Computed values

Formula & Space group & Case & Theory & Result \\
\hline
Ga$_3$N$_2$As & No. 146 & - & DFT (r2SCAN) & unit-cell parameter a 6.000 Å; lattice constant c 17.03 Å; mass density 5.856 g cm⁻³; average distance from each atom to its closest neighbor 2.049 Å; shortest Ga–neighbor distance in the first coordination shell 1.937 Å; maximum first-shell Ga–neighbour separation r$_{max}$ 2.364 Å \\
NbTiSc$_2$Ge$_2$ & No. 115 & +3% (001) biaxial strain, out-of-plane dimension fixed & OFR2 & density of states within about 0.2 eV of the Fermi energy 0.705 states/eV per atom \\